Simulation summary

The reaction SiH2Cl2(g) → SiHCl2* + H* (dissociative adsorption; SiHCl2 goes to the Ge atom and H to the Si atom) at two bonded surface atoms (bare Si and bare Ge) on otherwise H-saturated Si(110) (1.25 nm² supercell) was studied in r2SCAN+rVV10, where its zero-point correction to the activation barrier (from the adsorbed state) equals -0.01 eV, its zero-point correction to the transition-state energy (relative to the separated reactants) equals 0.00 eV, its zero-point correction to the adsorption energy before reaction equals 0.00 eV and its zero-point correction to the reaction energy (from the separated reactants to the product) equals 0.04 eV. Antisite mixing between the sublattices of cubic AlRu [Pm-3m, #221] (long-range atomic order 0.00, ordered limit 1, random limit 0) was studied in LDA on PBEsol geometries (remark: run without spin, though such a defect may be magnetic; a cell changed shape, which a film might not allow), where its density of states at the Fermi level equals 0.67 states/(eV atom) and its energy above the perfect crystal equals 0.333 eV/atom.